Within PBEsol+D3(BJ)-ATM, sodium hexafluorotantalate in Fm-3m is found to have a formation energy of -3.2 eV per atom.

Within DFT (r2SCAN), TiRuCu4 in F-43m is found to have a density of 8.949 g/cm³, a mean distance to the nearest neighbour of 2.499 Å, a lattice constant a of 6.688 Å and a mean distance from the Ru site to its 16 nearest neighbours of 2.804 Å.